First-principles data

Cs2NaScSb2 (Ibam)
functional: r2SCAN+rVV10
EFG tensor eigenvalue V_zz for Sb: 8.60 ×10²¹ V/m²
quadrupole asymmetry parameter for antimony: 0.15
modulus of the antimony nuclear quadrupole coupling e²Qq/h: 113 MHz
position of the highest-frequency peak in the antimony NQR spectrum: 33.7 MHz

InYSrBr6 (P-31c)
functional: r2SCAN+rVV10
EFG tensor eigenvalue V_zz for In: 0.80 ×10²¹ V/m²
quadrupole asymmetry parameter for indium: 0.00
modulus of the indium nuclear quadrupole coupling e²Qq/h: 15.0 MHz
position of the highest-frequency peak in the indium NQR spectrum: 2.49 MHz
EFG tensor eigenvalue V_zz for Br: -8.79 ×10²¹ V/m²
quadrupole asymmetry parameter for bromine: 0.90